Computed values

compound	symmetry	system	functional	ground-state partial charge on gallium from Bader analysis [e]	Ga Bader charge variation ΔQ with respect to the perfect lattice [e]
β-Ga2O3	C2/m, #12	oxygen–hydrogen defect pair (O_i–H_i), charge -1, atom: Ga with 5 O at 1.88 to 1.94 Å, 1.9 Å from the defect	r2SCAN meta-GGA	1.96	0.05